Computed values

Eu2CrMnSb4 (Imm2) by DFT (PBE) → volume 26 Å³ per atom
HgAsNI2 (Amm2) by DFT-LDA → volume 29 Å³ per atom
In4P3As (#8) by DFT (r2SCAN) → volume 26 Å³ per atom
SnGeSi14 (#111) by PET-OMat-S (machine-learned potential) → volume 21 Å³ per atom
Al4YN5 (#166) by DFT (PBEsol) → volume 9 Å³ per atom
MnGeSeTe (R3m) by MACE-MPA-0 (machine-learned potential) (remark: not the ground state) → volume 24 Å³ per atom
TiLaNaO4 (#107) by DFT (PBEsol) → volume 13 Å³ per atom
AlGa5N2P4 (#8), -1% uniaxial strain along [010] by MACE-MPA-0 (machine-learned potential) → volume 17 Å³ per atom